compound & symmetry & method & mean atomic volume [A^3/atom] \\
\hline
monoclinic Cu$_2$Se$_3$Zr & C2/m & PBEsol & 20 \\
tetragonal Pb$_3$SSe$_2$ & I4/mmm & PET-MAD-S 1.6 (machine-learned potential) & 29 \\
hexagonal BCaMg$_2$N$_3$ & P6$_3$/mmc & r²SCAN & 14 \\
tetragonal HfSiTi & P4/nmm & LDA & 16 \\